## Sc2AlGaO6 (space group R3, rhombohedral)
r²SCAN0 results
remark: doubtful: it includes the strain energy of another functional's geometry
formation energy referenced to the R32 phases of ScGaO3 and ScAlO3: -2.117 meV per atom